| formula | space group | case | theory | result |
|---|---|---|---|---|
| SrMg2Ag2Sn2 | R-3m | neutral Sn interstitial, 28-atom cell | HISS | electronic DOS in a window of about ±0.4 eV centered on the Fermi energy 0.201 states/eV per atom |
| CCoPtY2 | P4/mmm | Zn atom occupying a Co lattice site (Zn_Co), on 1 of 6 sublattice sites | MS0 | electronic DOS in a window of about ±0.4 eV centered on the Fermi energy 0.483 states/eV per atom |
| IrNi2AgO6 | R3 | - | DFT-LDA | electronic DOS in a window of about ±0.4 eV centered on the Fermi energy 0.790 states/eV per atom; maximum local spin moment 0.017 μ_B |
| Al6Co2Ni3Ru | I4mm | - | GAM | electronic DOS in a window of about ±0.4 eV centered on the Fermi energy 0.456 states/eV per atom; spin polarization around the Fermi energy -7.98 %; maximum local spin moment 0.825 μ_B |